DFT-r2SCAN predicts that an Al–vacancy defect pair (Al$_\text{Si}$–v$_\text{Si}$) in 4H-SiC in P6$_3$mc (in the lowest-energy configuration along its migration path) (remark: a rival form or path lies close; the pair may not be bound; not checked against measurements) has a charge-state -1 relaxation volume, Fermi level pinned to the valence band edge of -5.2 Å³ and a relaxation volume in charge state -1 with the Fermi level at the conduction band minimum of -5.6 Å³. HSE06 + transition-state theory with a kT/h prefactor gives a Si DB (back bonds: 2 Ge, 1 O) near the HfO$_2$/SiO$_2$/Si$_{0.75}$Ge$_{0.25}$(001) interface (Si$_{0.75}$Ge$_{0.25}$ pseudomorphic to Si) (0.4 Å into the Si0.75Ge0.25 from interface 4, the lower (001) face of Si0.75Ge0.25 against SiO2, total charge 0, reaction: Si-H + HF → Si-F + H2) (remark: one path at one site in one model; an end point may not be fully relaxed; the products have a lower arrangement; not checked against measurements) a zero-point-corrected log10 of the reverse reaction rate in s⁻¹ at 125 °C of -20.0 and a zero-point-corrected log10 of the reverse reaction rate in s⁻¹ at 400 °C of -6.3.